Simulation summary

We ran DFT (r2SCAN) on an O atom (bonded to 2 In and 2 Zn; 2.99 Å from the defect) at an O vacancy holding one H (charge -1; as H on metal; the missing O was bonded to 2 Ga and 1 Zn; nearest metals In at 2.0 Å, In at 2.1 Å, In at 2.4 Å, Ga at 2.8 Å and Ga at 3.5 Å) in amorphous-phase InGaZnO4 (remark: not checked against measurements; a learned potential made the glass; it may ionize in a larger cell; metals trap two of the electrons, and in HSE06 such forms are almost never as stable as charge +1; without the cell's charged background, about 0.2 eV higher per unit of positive charge; with the core hole its sign may differ) and found that its initial-state O 1s binding-energy shift (relative to its element's mean in the defect-free film) is 0.08 eV and its initial-state O 1s binding-energy shift (relative to the same atom without the defect) is -0.03 eV.